Simulation summary

CsTaCl6 (space group C2/c) by HSEsol -> magnetic moment 0.00 μB/atom
Zr2IrAl3 (space group R-3m) by r2SCAN -> magnetic moment 0.00 μB/atom
LiCuO₂ (space group C2/m, #12) by PBEsol -> magnetic moment 0.00 μB/atom
CuZrF₆ (space group P1̄, #2) by r2SCAN (remark: the magnetic order is undecided) -> magnetic moment 0.12 μB/atom
PF₅ (space group P6₃/mmc, #194) by r²SCAN+D3 -> magnetic moment 0.00 μB/atom
IrAsSe (space group P213) by PBE -> magnetic moment 0.00 μB/atom
W₃GeSi₅ (space group I4mm, #107) by r2SCAN -> magnetic moment 0.00 μB/atom
YOBr (space group I4/mmm) by r²SCAN+D3 -> magnetic moment 0.00 μB/atom
LaBiMn₂O₆ (space group R32, #155) by r2SCAN -> magnetic moment 0.80 μB/atom
Ta₂Mo₂O₁₁ (space group R3̄m, #166) by r²SCAN+D4 -> magnetic moment 0.00 μB/atom
Ho₄B₂O₉ (space group P1, #1) by PBE (remark: 4f moments left out) -> magnetic moment 0.00 μB/atom
BaLuF₅ (space group C2/c, #15) by PBE -> magnetic moment 0.00 μB/atom